compound & system & functional & remark & length of the new Ge-H bond in the product [Å] \\
\hline
H/Ge(111) at a coverage of one H on every top-layer Ge atom & etch step (*Ge)GeH2(OH) + HF(g) + H2O(g) → *GeH + GeH2F(OH)(g) + H2O(g) (HF breaking the last Ge-Ge back bond, with H2O as the proton's relay), simulation cell of 1.25 nm² & r2SCAN+rVV10 & - & 1.54 \\
H-covered Si$_{0.5}$Ge$_{0.5}$(100) surface (2×1, 1 H on each dimer atom) & etch step H(g) → H (on the site's neighbour Ge), with the surface's Ge-Ge parted (the first reaction of H• near the Ge-Ge back bond of (*Ge)(*Si)GeH2; once the site has reacted with 1 H2), near the site: one Ge that starts bonded to Si at 2.39, Ge at 2.43, Ge at 2.44 and Ge at 2.45 Å, 1.22 nm² cell & r2SCAN+rVV10 & one random arrangement of the alloy & 1.57 \\